compound; space group; method; remark; result
NaAc₂NbO₆; P2₁/c; r2SCAN meta-GGA; -; E_form -3.27 eV per atom
Sr2HgSb2; Cmc21; r2SCAN+rVV10; -; "average Bader volume of Sr 21.3 Å3; average Bader volume of Hg 29.7 Å3; average Bader volume of Sb 46.6 Å3"
Cs₂RbVOF₅; I4mm; r2SCAN+U; -; "Vzz(O) -2.47 ×10²¹ V/m²; O quadrupolar asymmetry parameter ηQ 0.00; abs(CQ) for O 1.53 MHz; max. NQR freq. (O) 0.458 MHz"
Sc8MnAl2; Immm; r2SCAN meta-GGA; -; volume 21.8 Å³ per atom
NpOsSi; Pnma; r2SCAN meta-GGA; -; DOS at the Fermi level (SOC included) 0.59 per eV per atom
Ba₂Pd₆AlAs; R3̄m; r2SCAN meta-GGA; -; "αs (opaque sample) 48 %; visible light transmittance of a 10 nm film 27 %; spectral width of the indefinite-permittivity range 0.00 eV; ⟨ε2^inter⟩ (800–2500 nm) 29"
Ba₇Ca₂Mn₅O₂₀; R3̄m; HSE06 hybrid DFT; -; theoretical VBM–CBM gap 2.60 eV
MgGa5; Cmmm; r2SCAN meta-GGA; elastically unstable; "elastic constant C11 59.4 GPa; elastic constant C12 53.7 GPa; elastic constant C13 56.2 GPa; elastic constant C22 74.4 GPa; elastic constant C23 49.5 GPa; elastic constant C33 69.4 GPa"
YNi₂Rh₃; P6/mmm; r2SCAN meta-GGA; -; "Vzz(Y) 4.53 ×10²¹ V/m²; Y quadrupolar asymmetry parameter ηQ 0.00; Vzz(Ni) 1.84 ×10²¹ V/m²; Ni quadrupolar asymmetry parameter ηQ 0.00; abs(CQ) for Ni 7.22 MHz; max. NQR freq. (Ni) 3.61 MHz"
TlGaF₄; C2/c; r2SCAN+SOC; -; "SOC-induced valence-band spin splitting 0.00 meV; coefficient α of the SOC-induced valence-band spin splitting 0.00 eV Å; conduction-band spin splitting Δc 0.00 meV; coefficient α of the linear-in-k spin splitting in the conduction band 0.00 eV Å"
Rb₂CeTe₃O₁₂; R3̄m; r2SCAN meta-GGA; -; "number of 4p electrons per rubidium atom in filled states 6.0; occupied Rb 4p band center relative to the valence band maximum -8.91 eV; number of 5d electrons per cerium atom in filled states 1.5; occupied Ce 5d band center relative to the valence band maximum -2.85 eV; number of 4f electrons per cerium atom in filled states 0.9; occupied Ce 4f band center relative to the valence band maximum -1.21 eV"
CuTaS₃; Pnma; r2SCAN+SOC; -; "SOC-induced valence-band spin splitting 0.00 meV; coefficient α of the SOC-induced valence-band spin splitting 0.00 eV Å; conduction-band spin splitting Δc 0.00 meV; coefficient α of the linear-in-k spin splitting in the conduction band 0.00 eV Å"
K2CeNp2S6; C2/m; r2SCAN+rVV10; -; "mean Bader charge on potassium atoms 0.82 e; mean Bader charge on cerium atoms 1.92 e; mean Bader charge on neptunium atoms 1.93 e; mean Bader charge on sulfur atoms -1.24 e"
Na2BaMg(PO4)2; P-3m1; r2SCAN meta-GGA; -; "elastic constant C11 177 GPa; elastic constant C12 68.8 GPa; elastic constant C13 47.6 GPa; elastic constant C33 140 GPa; elastic constant C44 47.0 GPa; elastic constant C14 -6.3 GPa"
MgZrIn; Amm2; r2SCAN meta-GGA; -; "number of 4d electrons per zirconium atom in filled states 3.4; centre of gravity of the occupied Zr 4d states with respect to the Fermi energy -1.29 eV; number of 5s electrons per indium atom in filled states 1.3; centre of gravity of the occupied In 5s states with respect to the Fermi energy -5.79 eV; number of 5p electrons per indium atom in filled states 2.7; centre of gravity of the occupied In 5p states with respect to the Fermi energy -2.36 eV"
Ag₆Au₅In; Immm; r2SCAN meta-GGA; -; bulk resistivity times mean free path along the axis where the product is largest 12.6 ×10⁻¹⁶ Ω m²
Rb₂Na(CO₃)₂; R3̄m; r2SCAN meta-GGA; -; "Re(ε) at 633 nm 1.1; imaginary relative permittivity (2nk) at 633 nm 1.8"
NaBaP3O6N3H3; C2/m; r2SCAN meta-GGA; -; "Vzz(Na) 1.43 ×10²¹ V/m²; Na quadrupolar asymmetry parameter ηQ 0.41; abs(CQ) for Na 3.59 MHz; max. NQR freq. (Na) 1.85 MHz; Vzz(Ba) 6.05 ×10²¹ V/m²; Ba quadrupolar asymmetry parameter ηQ 0.51"
SrAu3Sn3; Pmmn; r2SCAN meta-GGA; -; "absorptive part of the interband relative permittivity at 3 eV 12; absorptive part of the interband relative permittivity at 5 eV 4.6"
AgSnF₆; P1̄; r2SCAN meta-GGA; -; "mean Bader charge on silver atoms 1.37 e; mean Bader charge on tin atoms 2.85 e; mean Bader charge on fluorine atoms -0.70 e"
BiO₂; I4₁/amd; r2SCAN meta-GGA; -; "Re(ε) at 633 nm 1.6; imaginary relative permittivity (2nk) at 633 nm 0.33"
K2AgAuO4; Amm2; r2SCAN meta-GGA; -; "average Bader volume of K 20.0 Å3; average Bader volume of Ag 19.4 Å3; average Bader volume of Au 22.3 Å3; average Bader volume of O 16.5 Å3"
RbLiSe; P4/nmm; r2SCAN+rVV10; -; "effective hole mass parallel to the ab plane 0.96 m_0; c-axis hole effective mass 7.6 m_0"
Ga₂SiF₆; Pnnm; r2SCAN meta-GGA; -; VB1–VB2 splitting 0.00 eV
Ca₂Pt₂Ag; C2/c; r2SCAN meta-GGA; -; "Re(ε) at 633 nm 2.0; imaginary relative permittivity (2nk) at 633 nm 13"
Rb₂Sr₂NpO₆; C2/m; r2SCAN+U; -; "energy above hull (E_hull) 15 meV per atom; ρ_calc 5.12 g/cm^3"
La₂Pt₄Sn₃Bi; P4̄m2; r2SCAN meta-GGA; -; "N_5d(EF) of La in states/(eV·La atom) 0.81; N_4f(EF) of La in states/(eV·La atom) 0.12; N_5d(EF) of Pt in states/(eV·Pt atom) 0.33; N_5s(EF) of Sn in states/(eV·Sn atom) 0.061; N_5p(EF) of Sn in states/(eV·Sn atom) 0.51; N_6s(EF) of Bi in states/(eV·Bi atom) 0.12"
LaCu₂CmO₄; P3̄m1; HSE06 hybrid DFT; -; theoretical VBM–CBM gap 3.80 eV
Cs₄K₂CuSi₂O₈; P4₂/mnm; r2SCAN meta-GGA; -; Cu atomic magnetic moment μ(Cu) 0.61 μ_B
LaVGe3; P63/mmc; r2SCAN meta-GGA; -; "highest spin moment in any atom-centred sphere 1.59 μ_B; average spin splitting in the highest 1 eV of occupied states 0.039 eV; average spin splitting in the lowest 1 eV of unoccupied states 0.053 eV; highest degree of spin polarisation of an electric current 0.0 %; energy of the most stable non-altermagnetic spin configuration with respect to the most stable altermagnetic one 41 meV per magnetic atom"
NiV(PO4)2; P21/m; r2SCAN+U shifted to the HSE06 gap; -; "energy at which direct absorption first reaches 1 per micrometre 3.00 eV; theoretical absorption onset relative to the band gap 0.06 eV; energy at which direct absorption first reaches 10 per micrometre 3.88 eV; optical absorption coefficient for vertical transitions at a wavelength of 589 nm 0.00 per μm; limiting efficiency of a 0.5-micrometre-thick solar cell based on the direct absorption spectrum 4.1 %"
La₂AgAl₃; P6₃/mmc; r2SCAN meta-GGA; -; "number of 3p electrons per aluminum atom in filled states 2.1; centre of gravity of the occupied Al 3p states with respect to the Fermi energy -2.47 eV"